- Sr2Ca4Te5Se [No. 12]: DFT-PBEsol (remark: doubtful) electron band mass 0.34 m_0
- Hg3PbS4 [No. 215]: N12-SX electron band mass 0.44 m_0